Simulation summary

HSE06 on r2SCAN+rVV10 geometries run on lithium- and zirconium-codoped wurtzite GaN, with 8.33% and 16.7% of cation sites occupied, respectively, zero stress, single Ga36Zr8Li4N48 SQS, lowest-energy unconstrained switching path found, 48 f.u. reversed (remark: not checked against measurements) finished: activation barrier for ferroelectric switching = 73.3 meV per formula unit
rev-vdW-DF2//r2SCAN+rVV10 run on fluorinated m-HfO2(-111) with 18.3 F/nm², ligand transfer F* + SiFCl3 → Cl* + SiF2Cl2, which hands Cl to a top Hf atom (originally bonded to 5 F and 3 O), in-plane supercell area: 1.31 nm2 (remark: r2SCAN+rVV10 missed its lab check on barriers; the barrier may be largely the molecule's release from another site; the starting site has a lower form; the surface is metastable, as it has a lower form) finished: activation energy from the adsorbed state = 1.09 eV, transition-state energy relative to the separated reactants = 0.70 eV, barrier for the reverse step, starting from the adsorbed products = 0.59 eV
CCSD(T)//ωB97X-D3(BJ) run on vapor-phase Pt(O2CH)2 splitting into neutral Pt(O2CH) and O2CH fragments (remark: not checked against measurements) finished: bond dissociation energy D_0 = 4.93 eV
optB86b-vdW on r2SCAN geometries run on hexagonal niobium diboride (P6/mmm, #191), Sn in an interstitial position (Sn_i) (remark: not checked against measurements; it pushes an atom of B off its site) finished: E_sol(Sn) vs. bulk Sn = 12.61 eV
ωB97M-V/SMD//B3LYP-D4 run on the aqueous cleavage of the Al-Sb bond of Al(OH)2(H2O)-SbH2 (a cluster model of AlSb) by acid hydrolysis with H3O⁺, 3 further explicit waters, etchant at 1 mol/L, hydrolysis (remark: this method missed its lab check; includes the metal's uptake of water; the metal may hold too few waters) finished: electronic energy of the first transition state relative to the separated reactants (Al-Sb breaks) = -63.4 kJ/mol, electronic energy of the intermediate relative to the separated reactants (with the bond broken and no new group other than water on the metal) = -108.9 kJ/mol, electronic energy ΔE of the second TS (transfer of H) measured from the separated reactants = -86.0 kJ/mol, electronic energy ΔE of the product complex referenced to the free reactants = -157.5 kJ/mol
ωB97M-V/SMD//B3LYP-D4 run on second transition state in the aqueous cleavage of the Si-O bond of Si(NH2)(OH)2-OSiH3 (a cluster model of silicon oxynitride) by HO2⁻ (keeping its O-O bond), 3 further explicit waters, etchant at 1 mol/L, associative path; at this point: H transfer finished: Si–O(leaving group) Wiberg bond index = 0.53, IAO net charge q(Si) of the central atom = 1.82 e, IAO-derived partial atomic charge on the O being displaced = -1.02 e
rev-vdW-DF2//r2SCAN+rVV10 run on H2 adsorbed on fluorinated anatase TiO2(101), with 5.2 terminal F and 5.2 bridging F per nm², coverage 0.86 per nm², intact (remark: not checked against measurements) finished: adsorption energy (negative if bound) = -0.06 eV
rev-vdW-DF2 run on the reaction cyclo[CH2CH2CHCHCHCHCHCH]* → cyclo[CH2CHCHCHCHCHCHCH]* + H* on Al/Cu-terminated η2-CuAl(001) (axes b < c < a) (remark: this method missed its lab check) finished: energy barrier for the surface reaction from the adsorbed initial state = 1.21 eV, transition-state energy referenced to the vapor-phase reactant = -1.46 eV
optB88-vdW//rev-vdW-DF2 run on the reaction H2O2* → OOH* + H* on Mo(110) precovered with 8.9 Cl per nm², 1.12 nm² cell (remark: the same calculation in rev-vdW-DF2 missed its lab check on clean surfaces' barriers; an adsorbed state may be short-lived; only a state on top of the layer, and a chemisorbed one may have been missed; only an estimate, as no saddle converged; a reactant or product has no intact minimum) finished: energy barrier for the surface reaction from the adsorbed initial state = 1.08 eV
r2SCAN run on •In≡P2O dangling bond with an added H, near the HfO2/InP(001) interface with In termination, 1.0 Å inside InP from interface 2, where its bottom cation-terminated (001) surface meets HfO2 (remark: one site in one model; a lower structure may be missing; not checked against measurements) finished: ΔE(passivation) with H2 molecules as the source or sink of atoms, for εF at midgap in InP (negative values exothermic) = 0.92 eV
HSE06 ΔSCF on r2SCAN+rVV10 geometries run on bare (10-10) facet of hexagonal wurtzite ZnO, F atom (in C5HF6O2; bonded to C; one of 6 alike) of reacted hexafluoroacetylacetone (enol) (split into C5HF6O2 (on Zn) and H (on O)), θ = 0.75 nm⁻² (remark: its lab check passed, but had no case like this; other products may be lower) finished: BE(F 1s) relative to E_vac of the surface prior to adsorption (single-line experimental calibration) = 693.13 eV
r2SCAN on HSE06 geometries run on cassiterite (tin(IV) oxide), substitutional Sc on the Sn site (Sc_Sn), charge +1, spin 1, about C2v symmetry, nucleus: Sn with 6 O at 2.00 to 2.18 Å, 2.18 Å from the atom with the most spin, mean of 2 alike finished: Voronoi spin population of the atom = -0.007 electrons
HSE06 ΔSCF on r2SCAN+rVV10 geometries run on a-SiO2 with OH coverage of 4.1 nm⁻², Cl atom (in ClOV; bonded to V) of the adsorbed product of the step O-H* + O-VOCl2* → (O)2VOCl* + HCl (earlier: VOCl3 binds at O-H and loses Cl as HCl), θ = 0.69 nm⁻² (remark: not checked against measurements; one small patch, and a learned potential made the glass; the surface is metastable, as it has a lower form; the product may have lower forms) finished: EB(Cl 2p3/2) − EB(Cl 2p3/2, Cl bonded to V in VOCl3 gas) = -0.65 eV
r2SCAN run on tetragonal HfO2:Al,P (P42/nmc, 3.12% Al and 3.12% P relative to all cations), zero stress, one Hf30AlPO64 special quasirandom structure (SQS) (remark: the same calculation in r2SCAN+rVV10 missed its lab check; the tetragonal cell is distorted, and is tetragonal only on average) finished: average clamped static dielectric constant = 37.8, minimum principal value of the static relative permittivity tensor at fixed strain = 20.9, ε2^S (static, ε1^S ≤ ε2^S ≤ ε3^S, principal values) = 43.5, highest principal static k value at fixed strain = 48.9
r2SCAN run on hexagonal elemental ruthenium (P6_3/mmc, #194), Be diffusion via vacancies, substituting for Ru, as a complex with a vacant Ru site (remark: not checked against measurements) finished: 3D migration barrier = 1.63 eV, energy of the highest solute–vacancy exchange transition state above the lowest-energy solute–vacancy pair = 0.67 eV, vacancy–solute binding energy, positive for attraction = 0.17 eV
r2SCAN run on amorphous In-Ga-Zn oxide (In:Ga:Zn = 1:1:2), O atom (bonded to 2 In and 2 Zn at 1.97 to 2.15 Å), defect-free, quenched sample 8 (remark: such values missed their lab check; a learned potential made the glass) finished: electric quadrupole coupling constant C_Q of the O-17 nucleus = -2.17 MHz, quadrupolar asymmetry parameter ηQ = 0.51
harmonic transition-state theory on RPBE//rev-vdW-DF2 run on reaction Ni(acac)2* → Ni(CH3C(O)CHC(CH2)O)(acac)* + H* on Ni/Si-terminated NiSi(111) precovered with 2.6 N(CH3)2 per nm², 1.54 nm² cell, acac: acetylacetonate (remark: a lower path, on which other bonds change too, may exist; only an estimate, as no saddle converged; may be too fast, as any rise to the separated fragments isn't counted) finished: log10 of the probability of reaction per impinging gas molecule at 300 °C, provided the layer does not block it = -41.2
PBEsol at r2SCAN's lattice run on A-lanthanum sesquioxide, pair made of H in an interstitial position and a native O interstitial (H_i–O_i), charge -1, at a 6-fold site of O, C2h symmetry, local vibrational mode: the 3rd highest of 5 (remark: the structure may be metastable in r2SCAN) finished: ω_harm (70-site cell, 1 k-point) = 1110 1/cm
ωB97M-V/SMD//B3LYP-D4 run on Si-Cl scission by HF2⁻ (aq., Si(SiH3)3-Cl cluster for post-halogen-etch Si), 6 extra explicit H2O, [etchant] = 1 M, associative pathway (remark: this method missed its lab check; the change with temperature is unreliable; rough, as its top isn't a saddle) finished: effective activation Gibbs energy at 80 °C (maximum rise above the lowest preceding minimum, reactants included) = 55.6 kJ/mol, lg(k/s⁻¹) per bond from Eyring theory at 80 °C and c(etchant) = 1 mol/L = 4.6
transition-state theory on r2SCAN+rVV10 run on single adsorbed cobalt atom on (111)-oriented silver strained 1.5% in biaxial tension (remark: not checked against measurements; only a scale, as the barrier is under 3 kT) finished: k_hop per path along the easiest direction (T = 25 °C) = 2.5e+11 s⁻¹, k_hop per path along the easiest direction (T = 100 °C) = 3.9e+11 s⁻¹, k_hop per path along the easiest direction (T = 250 °C) = 6.3e+11 s⁻¹, k_hop per path along the easiest direction (T = 400 °C) = 8.3e+11 s⁻¹
harmonic transition-state theory on rev-vdW-DF2 run on dissociation of adsorbed SiH2Cl2 to adsorbed SiH2Cl and Cl on Sc/Si-terminated ScSi(010) (unit cell with c < a < b) (remark: this method missed its lab check on barriers; it probably has a faster way to split; no saddle was found on the path) finished: log₁₀(k_−1/s⁻¹), reverse step, per site with θ = 1 for each reacting adsorbate, T = 300 °C = 5.5
DD-PBE0 on HSE06 geometries run on bixbyite diindium trioxide (Ia-3, #206), pair made of substitutional Mo on the In site and F in an interstitial position (Mo_In–F_i), charge +1, spin 1/2, on the In site with 6 O at a mean 2.19 Å, about C1 symmetry, nucleus: In with 6 O at 2.12 to 2.25 Å, 3.37 Å from the atom with the most spin finished: ¹¹⁵In nuclear quadrupole coupling constant = 129 MHz, Voronoi spin population of the atom = 0.005 electrons
CCSD(T)//ωB97X-D3(BJ) run on the gas-phase protolysis Al(CH3)(NH2)2 + NH3 → Al(NH2)3 + CH4 (remark: the same calculation in ωB97M-V missed its lab check on activation energies) finished: enthalpy barrier at 298 K with respect to the free reactants on the singlet potential energy surface = 51.8 kJ/mol
HSEsol run on beta-gallium sesquioxide (C2/m, #12), pair made of substitutional Al on the Ga site and substitutional Mg on the Ga site (Al_Ga–Mg_Ga), ground-state configuration in each charge state (remark: not checked against measurements) finished: (1+/0) defect level above the top of the valence band = 0.43 eV, rate of change with pressure of ET − EV for the (+1/0) level = -7 meV/GPa, ∂(E_CBM − ε(+1/0))/∂P = 52 meV/GPa